First-principles data

strontium lanthanum protactinium oxide Sr2LaPaO6 (P21/c, No. 14); r2SCAN; nearest-neighbour Pa–O distance: 2.17 Å; nearest-neighbour La–O distance: 2.40 Å; nearest-neighbour Sr–O distance: 2.50 Å
CsRb2SbBr6 (P21/c); r2SCAN+rVV10; nearest-neighbour Sb–Br distance: 2.81 Å; nearest-neighbour Rb–Br distance: 3.36 Å; nearest-neighbour Cs–Br distance: 3.47 Å
Li3Cr3SiO8 (R-3m, No. 166); r2SCAN+U; nearest-neighbour Si–O distance: 1.80 Å; nearest-neighbour Cr–O distance: 1.98 Å; nearest-neighbour Li–O distance: 2.11 Å
CaTi(PO4)2 (C2/c, No. 15); r2SCAN; nearest-neighbour P–O distance: 1.50 Å; nearest-neighbour Ti–O distance: 1.87 Å; nearest-neighbour Ca–O distance: 2.47 Å
yttrium cobalt platinum germanide Y2CoPt4Ge3 (P-4m2, No. 115); r2SCAN; nearest-neighbour Pt–Ge distance: 2.39 Å; nearest-neighbour Co–Pt distance: 2.50 Å; nearest-neighbour Y–Pt distance: 3.18 Å
CaLa2Sc (P4/mmm); r2SCAN; nearest-neighbour La–Sc distance: 3.43 Å; nearest-neighbour Ca–La distance: 3.81 Å
rubidium thallium plutonium fluoride RbTl2PuF6 (P21/c, No. 14); r2SCAN; nearest-neighbour Pu–F distance: 2.28 Å; nearest-neighbour Tl–F distance: 2.69 Å; nearest-neighbour Rb–F distance: 2.77 Å
intermetallic Ca5LaTl6 (Cmmm, No. 65); r2SCAN; nearest-neighbour Ca–Tl distance: 3.32 Å; nearest-neighbour La–Tl distance: 3.39 Å
ScFe2Pd8 (C2/m); r2SCAN; nearest-neighbour Fe–Pd distance: 2.60 Å; nearest-neighbour Sc–Pd distance: 2.70 Å
intermetallic Mg2Ag12Ga7 (P-3, No. 147); r2SCAN; nearest-neighbour Ag–Ga distance: 2.65 Å; first-neighbor distance r(Mg–Mg): 2.96 Å
Cu2Te2O5Br2 (P-4); r2SCAN; nearest-neighbour Te–O distance: 1.88 Å; nearest-neighbour Cu–O distance: 1.93 Å; nearest-neighbour Cu–Br distance: 2.38 Å
thallium ruthenium fluoride TlRuF5 (C2/c, No. 15); r2SCAN; nearest-neighbour Ru–F distance: 1.88 Å; nearest-neighbour Tl–F distance: 2.67 Å
zinc gallium rhodium oxide Zn3GaRhO6 (R3m, No. 160); r2SCAN; nearest-neighbour Ga–O distance: 1.86 Å; nearest-neighbour Zn–O distance: 1.95 Å; nearest-neighbour Rh–O distance: 2.08 Å
yttrium zinc telluride Y5Zn2Te (I4/mcm, No. 140); r2SCAN; nearest-neighbour Y–Zn distance: 2.97 Å; nearest-neighbour Y–Te distance: 3.16 Å
Ti3Rh4In (R-3m); r2SCAN; nearest-neighbour Ti–Rh distance: 2.45 Å; nearest-neighbour Rh–In distance: 2.83 Å
RbNa3(O2)4 (I4/mmm); r2SCAN; first-neighbor distance r(O–O): 1.34 Å; nearest-neighbour Na–O distance: 2.38 Å; nearest-neighbour Rb–O distance: 2.84 Å